Simulation summary

ZrO2 in Pca21; SevenNet-l3i5 (machine-learned potential); energy relative to the P21/c structure: 23.79 meV/atom
NiCo2Ti2Si4 in P3m1, (11-20) biaxial strain, ε = +1.5%; PBEsol; density of states within about 0.2 eV of the Fermi level: 0.506 states/eV per atom; energy relative to the unstrained cell: 4.385 meV/atom; mean in-plane stress, positive in tension: 3.468 GPa